{"compound": "orthorhombic NaLi2Al3Sb2Te2Br2", "space_group": "Pmc21, orthorhombic", "method": "r2SCAN+rVV10", "ρ [g cm⁻³]": 3.67, "decomposition energy (negative if stable) [meV per atom]": 32, "E_coh [eV/atom]": 3.34}
{"compound": "tetragonal Ti3Cd2Al", "space_group": "P4mm, tetragonal", "method": "r2SCAN", "ρ [g cm⁻³]": 6.10, "decomposition energy (negative if stable) [meV per atom]": 84, "E_coh [eV/atom]": 3.41, "Fermi-level density of states [per eV per atom]": 0.50}
{"compound": "monoclinic C6Cl6", "space_group": "P21/c, monoclinic", "method": "r2SCAN+rVV10", "ρ [g cm⁻³]": 2.20, "decomposition energy (negative if stable) [meV per atom]": 70, "E_coh [eV/atom]": 4.64}
{"compound": "tetragonal TiNbWBi", "space_group": "P4/nmm, tetragonal", "method": "r2SCAN", "ρ [g cm⁻³]": 10.82, "decomposition energy (negative if stable) [meV per atom]": 76, "E_coh [eV/atom]": 5.43, "Fermi-level density of states [per eV per atom]": 0.66}
{"compound": "triclinic Lu15TaW7TcO48", "space_group": "P1, triclinic", "method": "r2SCAN", "ρ [g cm⁻³]": 9.62, "decomposition energy (negative if stable) [meV per atom]": 15}
{"compound": "orthorhombic CoAlGe", "space_group": "Pnma, orthorhombic", "method": "r2SCAN", "ρ [g cm⁻³]": 6.18, "decomposition energy (negative if stable) [meV per atom]": 133, "E_coh [eV/atom]": 4.29, "Fermi-level density of states [per eV per atom]": 0.55}
{"compound": "monoclinic Bi4Ti12N9", "space_group": "C2/m, monoclinic", "method": "r2SCAN", "ρ [g cm⁻³]": 6.72, "E_coh [eV/atom]": 5.77, "Fermi-level density of states [per eV per atom]": 0.457}
{"compound": "cubic VAlSi30C32", "space_group": "P-43m, cubic", "method": "r2SCAN+rVV10", "ρ [g cm⁻³]": 3.26, "decomposition energy (negative if stable) [meV per atom]": 48, "E_coh [eV/atom]": 6.53}
{"compound": "cubic Fe4AlSi3", "space_group": "Im-3m, cubic", "method": "r2SCAN", "ρ [g cm⁻³]": 6.68, "decomposition energy (negative if stable) [meV per atom]": 7, "E_coh [eV/atom]": 4.82, "Fermi-level density of states [per eV per atom]": 0.26}
{"compound": "trigonal Sc15Mg6B18F2", "space_group": "P31m, trigonal", "method": "r2SCAN", "ρ [g cm⁻³]": 3.09, "decomposition energy (negative if stable) [meV per atom]": 50, "E_coh [eV/atom]": 5.32, "Fermi-level density of states [per eV per atom]": 0.38}
{"compound": "trigonal Zr13Hg6N8", "space_group": "P-3m1, trigonal", "method": "PBEsol", "ρ [g cm⁻³]": 9.69, "decomposition energy (negative if stable) [meV per atom]": 19, "Fermi-level density of states [per eV per atom]": 0.35}
{"compound": "ZnFe2(AsO4)2(OH)2", "space_group": "P21/c", "method": "r2SCAN+U", "ρ [g cm⁻³]": 4.32, "decomposition energy (negative if stable) [meV per atom]": -14}
{"compound": "triclinic K(HNO3)2(NO3)", "space_group": "P1, triclinic", "method": "r2SCAN+D3", "ρ [g cm⁻³]": 2.13, "decomposition energy (negative if stable) [meV per atom]": 7}
{"compound": "tetragonal DyPaO4", "space_group": "P4/mmm, tetragonal", "method": "r2SCAN", "ρ [g cm⁻³]": 9.88, "decomposition energy (negative if stable) [meV per atom]": -166}
{"compound": "orthorhombic Na3SF", "space_group": "Pnma, orthorhombic", "method": "r2SCAN", "ρ [g cm⁻³]": 2.33, "E_coh [eV/atom]": 3.33}
{"compound": "NbB", "space_group": "Cmcm", "method": "r2SCAN", "ρ [g cm⁻³]": 7.46, "E_coh [eV/atom]": 7.08, "Fermi-level density of states [per eV per atom]": 0.22, "measured": "NbB (δ, orthorhombic, Cmcm): density 7.57 g/cm³ (theoretical density)"}